1. Sc$_3$Ni$_2$Si$_2$ in Pbcm, no. 57: r²SCAN Sc 3d contribution to N(E$_F$) in states per eV per Sc atom 0.98, Ni 3d contribution to N(E$_F$) in states per eV per Ni atom 0.54, Si 3p contribution to N(E$_F$) in states per eV per Si atom 0.33